## the gas-phase dissociation InCl2(OEt)⁺ → InCl(OEt)⁺ + Cl
ωB97M-V//ωB97X-D3(BJ) results
remark: not checked against measurements; the ion is at best metastable
dissociation energy at 0 K: 1.95 eV

## the gas-phase dissociation Sn(NEtMe)3⁺ → Sn(NEtMe)2 + NEtMe⁺ (rearranged)
ωB97M-V//ωB97X-D3(BJ) results
remark: not checked against measurements; the ion is at best metastable
dissociation energy at 0 K: -0.11 eV